{"formula": "TiV2C3", "sg": "No. 11", "xc": "r2SCAN meta-GGA", "theoretical density [g/cm³]": 5.55, "E_compound − E_competing phases [meV/atom]": 41, "E_coh [eV per atom]": 6.83, "total density of states (TDOS) at E_F [per eV per atom]": 0.40}
{"formula": "gallium oxide (Ga2O3)", "sg": "No. 36", "xc": "r2SCAN meta-GGA", "theoretical density [g/cm³]": 4.35, "E_compound − E_competing phases [meV/atom]": 98, "E_coh [eV per atom]": 4.83, "lab value": "Ga2O3 (α (corundum type), R-3c): density 6.4762 g/cm³ (297 K, X-ray density); Ga2O3 (β, monoclinic, C2/m): cohesive energy 4.9031 eV per atom (0 K)"}
{"formula": "Ca4YIr", "sg": "I4/m", "xc": "r2SCAN meta-GGA", "theoretical density [g/cm³]": 3.41, "E_compound − E_competing phases [meV/atom]": 40, "E_coh [eV per atom]": 3.54, "total density of states (TDOS) at E_F [per eV per atom]": 0.63}
{"formula": "ZnHfN2", "sg": "No. 166", "xc": "r2SCAN meta-GGA", "theoretical density [g/cm³]": 8.19, "E_compound − E_competing phases [meV/atom]": 102, "E_coh [eV per atom]": 5.44}
{"formula": "SnOF2", "sg": "C2/c", "xc": "r2SCAN meta-GGA", "theoretical density [g/cm³]": 5.27, "E_compound − E_competing phases [meV/atom]": 44, "E_coh [eV per atom]": 4.26, "lab value": "SnOF2 (cubic): density 4.77 g/cm³"}
{"formula": "Cs4Fe3AuAl3H18", "sg": "No. 2", "xc": "r2SCAN+rVV10", "theoretical density [g/cm³]": 3.70, "E_compound − E_competing phases [meV/atom]": 23, "E_coh [eV per atom]": 2.81}
{"formula": "CeFeCoNi3", "sg": "P-6m2", "xc": "r2SCAN meta-GGA", "theoretical density [g/cm³]": 8.63, "E_compound − E_competing phases [meV/atom]": 154, "E_coh [eV per atom]": 4.69, "total density of states (TDOS) at E_F [per eV per atom]": 1.20}
{"formula": "Ta2BS2", "sg": "P-3m1", "xc": "optB86b-vdW", "theoretical density [g/cm³]": 8.79, "E_compound − E_competing phases [meV/atom]": 61, "total density of states (TDOS) at E_F [per eV per atom]": 0.30}
{"formula": "Ba3Sn2O5S2", "sg": "No. 139", "xc": "r2SCAN+rVV10", "theoretical density [g/cm³]": 6.17, "E_compound − E_competing phases [meV/atom]": 27, "E_coh [eV per atom]": 5.19}
{"formula": "TaBi7H2", "sg": "No. 147", "xc": "r2SCAN meta-GGA", "theoretical density [g/cm³]": 9.68, "E_compound − E_competing phases [meV/atom]": 132, "E_coh [eV per atom]": 2.78, "total density of states (TDOS) at E_F [per eV per atom]": 0.21}
{"formula": "CoNiP6", "sg": "C2/m", "xc": "r2SCAN meta-GGA", "theoretical density [g/cm³]": 4.34, "E_compound − E_competing phases [meV/atom]": 16, "E_coh [eV per atom]": 4.12, "total density of states (TDOS) at E_F [per eV per atom]": 0.46}
{"formula": "Os2IrAl4", "sg": "No. 139", "xc": "r2SCAN meta-GGA", "theoretical density [g/cm³]": 11.89, "E_compound − E_competing phases [meV/atom]": 9, "E_coh [eV per atom]": 6.10, "total density of states (TDOS) at E_F [per eV per atom]": 0.22}